| crystal | space group | case | functional | remark | result |
|---|---|---|---|---|---|
| FeB-type HfSi | - | isolated Sb impurity | r2SCAN | it replaces Si | enthalpy of solution at saturation 1.58 eV; misfit volume ΔV 10.7 Å³ per solute atom |
| khatyrkite (CuAl2) | - | isolated V impurity | r2SCAN | it replaces Al | enthalpy of solution at saturation 1.64 eV; misfit volume ΔV -1.1 Å³ per solute atom; magnetic moment m of the solute 2.0 μB |
| Hf2Ag | I4/mmm | isolated W impurity | r2SCAN | it replaces Ag | enthalpy of solution at saturation 1.20 eV; misfit volume ΔV -4.1 Å³ per solute atom |
| CaIrZn3 | P4/nmm | isolated V impurity | r2SCAN | it replaces Zn | enthalpy of solution at saturation 1.08 eV; misfit volume ΔV 0.9 Å³ per solute atom; magnetic moment m of the solute 1.9 μB |
| YNi4As2 | P42/mnm | dilute Sn solute | r2SCAN | it replaces As | enthalpy of solution at saturation 1.09 eV; misfit volume ΔV 8.2 Å³ per solute atom |
| DyTiGe | P4/nmm | isolated As impurity | r2SCAN | it replaces Ge | enthalpy of solution at saturation 0.13 eV; misfit volume ΔV -2.2 Å³ per solute atom |
| LaNiSn | Pnma | isolated Mn impurity | r2SCAN | it replaces Ni | enthalpy of solution at saturation 0.96 eV; misfit volume ΔV 8.9 Å³ per solute atom; magnetic moment m of the solute 3.9 μB |
| Ti3SiN | Cmcm | isolated Ca impurity | r2SCAN | it replaces Ti | enthalpy of solution at saturation 2.52 eV; misfit volume ΔV 10.0 Å³ per solute atom |
| Sc3CoGa5 | P-62m | isolated Si impurity | r2SCAN | it replaces Ga | enthalpy of solution at saturation -0.02 eV; misfit volume ΔV -2.3 Å³ per solute atom |
| filled beta-Mn-type Mo3Pd2N | - | isolated Nb impurity | r2SCAN | it replaces Mo | enthalpy of solution at saturation 0.60 eV; misfit volume ΔV 2.1 Å³ per solute atom |
| orthorhombic TiNiSi | Pnma | isolated P impurity | r2SCAN | it replaces Si | enthalpy of solution at saturation -0.10 eV; misfit volume ΔV -2.1 Å³ per solute atom |
| ZrIn3 | I4/mmm | isolated Mn impurity | r2SCAN | it replaces In | enthalpy of solution at saturation 0.45 eV; misfit volume ΔV -4.3 Å³ per solute atom; magnetic moment m of the solute 4.2 μB |
| A15 Mo3Ge | Pm-3n | dilute Ni solute | r2SCAN | it replaces Ge | enthalpy of solution at saturation 0.04 eV; misfit volume ΔV -2.7 Å³ per solute atom |
| C40 VSi2 | - | isolated As impurity | r2SCAN | it replaces Si | enthalpy of solution at saturation 0.68 eV; misfit volume ΔV 2.7 Å³ per solute atom |
| Mn3Sn2 | Pnma | isolated Cu impurity | r2SCAN | it replaces Mn | enthalpy of solution at saturation 0.19 eV; misfit volume ΔV -1.2 Å³ per solute atom |
| hexagonal Mn3Ge | P63/mmc | dilute B solute on Ge's site | r2SCAN | - | enthalpy of solution at saturation 2.02 eV; misfit volume ΔV -11.4 Å³ per solute atom; magnetic moment m of the solute -0.2 μB |
| B2 ScAl | Pm-3m | dilute Te solute | r2SCAN | it replaces Al | enthalpy of solution at saturation 2.48 eV; misfit volume ΔV 11.4 Å³ per solute atom |
| B2 CoAl | Pm-3m | dilute V solute | r2SCAN | it replaces Al | enthalpy of solution at saturation 0.34 eV; misfit volume ΔV 1.3 Å³ per solute atom |
| YPd2Ge2 | I4/mmm | isolated Ru impurity | r2SCAN | it replaces Pd | enthalpy of solution at saturation 0.17 eV; misfit volume ΔV -2.0 Å³ per solute atom |
| hexagonal TaB2 | - | isolated Pd impurity | r2SCAN | it replaces Ta | enthalpy of solution at saturation 1.52 eV; misfit volume ΔV 1.4 Å³ per solute atom; binding energy E_b of the most strongly bound adjacent solute–vacancy pair 0.53 eV |
| C40 TaGe2 | - | isolated Ag impurity | r2SCAN | it replaces Ge | enthalpy of solution at saturation 0.90 eV; misfit volume ΔV 3.6 Å³ per solute atom |
| Hf6CO | P-31c | dilute Cu solute | r2SCAN | it replaces O | enthalpy of solution at saturation 2.36 eV; misfit volume ΔV 14.4 Å³ per solute atom |
| Fe7Al | I4/mmm | isolated Zn impurity | r2SCAN | it replaces Al | enthalpy of solution at saturation 0.09 eV; misfit volume ΔV -0.3 Å³ per solute atom |
| AgAu2 | Immm | isolated Si impurity | r2SCAN | it replaces Au | enthalpy of solution at saturation 0.95 eV; misfit volume ΔV -2.4 Å³ per solute atom |